cubic GaAs, Te-vacancy pair (Te_As–V_Ga), charge -1, spin 1/2, about Cs symmetry, nucleus: As with 4 Ga at 2.45 to 2.48 Å, 4.06 Å from the atom with the most spin, mean of 2 alike by DD-PBE0 on HSE06 geometries (remark: sensitive to the k-mesh) → arsenic-75 quadrupolar coupling constant CQ 10.9 MHz, Voronoi spin population of the atom 0.045 electrons